With r2SCAN+D3(BJ), we obtain for NbSn4S8Se2 [P-3m1, No. 164] an a of 3.641 Å and a unit-cell parameter c of 29.92 Å.
With DFT (r2SCAN), we obtain for CoPt8 [I4/mmm, No. 139] a magnetic moment per atom of 0.44 μB per atom.
Calculations on a (110)-cut slab of FrTlCl3 (about 8 Å thick, with I for the outermost Cl) with HSEsol yield a theoretical energy gap of 1.21 eV.
Calculations on Ga2Al2PSb3 [Cm] with PET-MAD-S 1.6 (machine-learned potential) yield a θD^el of 293.7 K.